Computed values

| formula | system | method | remark | O 1s XPS binding energy shift vs. the mean over O atoms in the defect-free film [eV] |
|---|---|---|---|---|
| InGaZnO₄ in a low-density amorphous state at 4.75 g/cm³ | O atom (of a hydroxyl; neighbours Ga at 1.89 Å (which has 4 O), Zn at 2.02 Å (4 O); H at 0.966 Å; 0.97 Å from the defect) at an O vacancy holding two H (charge +2; as one H on metal and a hydroxyl; the missing O was bonded to 2 In and 1 Zn; nearest metals In at 2.0 Å, Zn at 2.5 Å, Zn at 2.8 Å, Zn at 3.7 Å and Ga at 4.0 Å) | r2SCAN ΔSCF | a learned potential made the glass; includes a lasting rearrangement of the glass; without the cell's charged background, about 0.2 eV higher per unit of positive charge | 1.91 |